Calculated properties

Compound  Symmetry  Theory  Calculated electronic band gap [eV]
IrScTe  F-43m  HSE06  0.19